Simulation summary

Crystal & Space group & Case & Functional & Remark & Result \\
\hline
monoclinic ordered W0.25Mo0.75O3 & Pm & under biaxial strain of -0.5% in the (001) plane & HSE06@PBE & - & calculated min. direct gap 3.765 eV \\
PbS & - & isolated sheet & PBE & without LO-TO splitting & ω_max(Γ) 263 cm^-1 \\